Simulation summary

Compound & Space group & System & Functional & Remark & ω_max(Γ) [cm^-1] \\
\hline
antifluorite Li2Te & Fm-3m & -0.5% biaxial strain in the (001) plane & r²SCAN+D3(BJ) & without LO-TO splitting & 319 \\